Formula  Space group  Case  Functional  Remark  Vacuum work function [eV]
MgLaPd2Ge2(10-10) slab  P-3m1, #164  3.7 Å slab  PBEsol  -  4.1
ThCr2Si2-type BaRh2As2(101) slab  -  7.7 Å slab  r2SCAN  -  3.7
Hf6Sn2Ge  -  (10-10)-oriented slab, film thickness ~13 Å, plane indexed on the ordered lattice, Pb replacing the outermost Sn atoms  SCAN+rVV10  -  4.1
FeIr4Zn  -  (110) film, about 8 Å thick, with Co for the outermost Fe  LDA  -  5.2
Al2BP2As  I-4m2  (100) surface, 5.5 Å film  PBEsol  doubtful  5.1
Sc5Zn4Al(101) slab  P4/mmm, #123  6.5 Å slab  r2SCAN+rVV10  -  3.6
MgLa2(100) slab  Cmcm, #63  3.8 Å slab  HSE12s  -  2.9
Cu2SnCl6  -  neutral missing tin atom in a sheet, supercell size: 36 atoms  LDA  -  6.7
Pt2PdTe6  -  (11-20) film, about 10 Å thick ({10-10} on the underlying hexagonal axes), with Se for the outermost Te  HSE06  -  5.5
Sc3Zr(0001) slab  P63/mmc, #194  10.1 Å slab  TM  -  3.8
RbSb(010) slab  P21/c, #14  14.3 Å slab  PBEsol  -  3.0
Mn4GaC2As(11-20) slab  P-6m2, #187  4.4 Å slab  r2SCAN  -  4.6